DFT results

GaN, complex of iron substituting for gallium and phosphorus substituting for nitrogen (Fe_{Ga}–P_{N}), charge +1, spin 2, about C3v symmetry, nucleus: Ga with 4 N at 1.94 to 1.99 Å, 4.76 Å from the atom with the most spin / r2SCAN on HSE06 geometries (remark: may be spin-contaminated) / ⁶⁹Ga quadrupole coupling constant 11.3 MHz / Voronoi spin population of the atom 0.002 electrons